DFT results

## triclinic C$_{10}$H$_4$O$_4$Pb [P$\bar{1}$, No. 2]
r²SCAN+rVV10 results
mean Bader charge (H): 0.12 e

## triclinic CsCr$_4$VSe$_8$ [P$\bar{1}$, No. 2]
r2SCAN meta-GGA results
mean Bader charge (Cs): 0.81 e
mean Bader charge (Cr): 1.25 e
mean Bader charge (V): 1.43 e
mean Bader charge (Se): -0.91 e